Formula  Symmetry  Functional  Volume [Å3/atom]
Ni3Au2Al4  I4/mmm  DFT-r2SCAN  13.3